Calculated properties

a-In–Ga–Zn–O with cation ratio In:Ga:Zn = 2:1:3, 12 Ga atoms, pristine structure from quench run 7 by r2SCAN (remark: not checked against measurements; a learned potential made the glass) -> mean initial-state Ga 1s binding-energy shift (of the 11 bonded to 4 O, relative to the mean of all) -0.02 eV